DFT results

Ag5 In2 Sn2 (space group P1̄, No. 2) by SevenNet-l3i5 (machine-learned potential) (remark: doubtful: it relaxed to a cell whose proportions differ from the given one's by over 8%; without LO-TO splitting) -> highest zone-center phonon frequency 132 cm-1
TaWMo4 (space group Cmmm) by PET-OMat-S (machine-learned potential) -> shear modulus (Hill average) 111.1 GPa, Young's modulus (Hill average) 290.4 GPa, Poisson's ratio (Hill average) 0.307, longitudinal speed of sound in a polycrystal 5.582 km/s, transverse speed of sound in a polycrystal 2.947 km/s, elastic Debye temperature 387.7 K
ordered PbSe₀.₅Te₀.₅ (space group Pm, No. 6), As incorporated on the Te sublattice (site 3 of 3), 1 out of 6 by DFT (PBEsol) (remark: doubtful) -> substitution energy 1.0 eV
ordered In₀.₅Ga₀.₅Te (space group P3m1, No. 156), Tl incorporated on the In sublattice (site 1 of 4), doped with 25% thallium by rev-vdW-DF2 -> density of states within about 0.4 eV of the Fermi level 0.071 states/eV per atom
Nb1 Ta8 (space group I4/mmm, No. 139) by MACE-MPA-0 (machine-learned potential) -> volume 18 Å³/atom
Ga1 Pt1 Si1 (space group P4/nmm, No. 129), (101)-oriented surface, 10.1-Å-thick slab by mTASK -> work function 4.7 eV
Ba2 H6 Mg1 (space group Fm3̄m, No. 225), Sb incorporated on the Mg sublattice, 1 out of 8 by SCAN+rVV10 (remark: doubtful: it includes the strain energy of another functional's geometry) -> substitution energy 5.2 eV
Rh1 Y1 Zn4 (space group F4̄3m, No. 216), Hf incorporated on the Y sublattice, 1 out of 4 by hybrid DFT (HSE06) (remark: doubtful: it includes the strain energy of another functional's geometry) -> substitution energy 1.2 eV